Within PBEsol ΔSCF on r²SCAN+rVV10 geometries, a surface Zn atom (bonded to 3 O; 1.2 Å below the adsorbate-free surface's top heavy atom) beside intact adsorbed SiMe3(NHSiMe3) on bare amorphous InGaZnO4 (coverage 0.86 per nm²) (remark: its lab check passed, but had no case like this; one small patch, and a learned potential made the glass; its calibration, in a metal, may not carry over; a bond of the surface opens) is found to have a Zn 2p3/2 core-level binding energy (CLBE, from the surface's pre-adsorption vacuum level, aligned to one measured peak) of 1027.31 eV.